First-principles data

Sr2CuTaO6 in I4/m | r2SCAN | net magnetic moment: 0.0 μB per atom
BaP2N4 in P6322 | r2SCAN | net magnetic moment: 0.0 μB per atom
BaCaSn in Pnma | r2SCAN | net magnetic moment: 0.0 μB per atom
AcAuSn in P63mc | r2SCAN | net magnetic moment: 0.0 μB per atom
Rb3Sb7 in R-3 | r²SCAN+rVV10 | net magnetic moment: 0.0 μB per atom
Sr2RuH4 in Cmcm | r²SCANh | net magnetic moment: 0.0 μB per atom
KMn2Ta2N5 in Cmc21 | r²SCAN+rVV10 | net magnetic moment: 0.0 μB per atom
cubic perovskite ThTaN3 | PBE | net magnetic moment: 0.0 μB per atom
KLiMoO4 in P63 | r2SCAN | net magnetic moment: 0.0 μB per atom
AgV2Se4 in I41/amd | r²SCAN+rVV10 | net magnetic moment: 0.5 μB per atom
SrScCl5 in P21/c | r2SCAN | net magnetic moment: 0.0 μB per atom
CsAsSO6 in P21/m | r²SCAN+rVV10 | net magnetic moment: 0.0 μB per atom
TlCrS2 in R3m | HSE06+D3 | net magnetic moment: 0.8 μB per atom [experimental value: TlCrS2 (phase not stated): saturation moment per atom = 0.497 μB (powder, 3 K)]
Pd2Pt4Si3 in I-4m2 | PBE | net magnetic moment: 0.0 μB per atom
ZrH3 in Pm-3n | PBE | net magnetic moment: 0.0 μB per atom
Cs3InSn4 in Cmc21 | r2SCAN | net magnetic moment: 0.0 μB per atom